r2SCAN+SOC run on MgAu2ZnGa (P3m1) finished: formation energy = -0.38 eV/atom